Calculated properties

Task: estimate the binary-encounter-Bethe (BEB) theory on Hartree-Fock orbitals with an ωB97M-V threshold result for gaseous AsS (name: arsenic monosulfide) (remark: not checked against measurements).
Answer: 12 eV total electron ionisation (EI) cross-section 0.979 Å²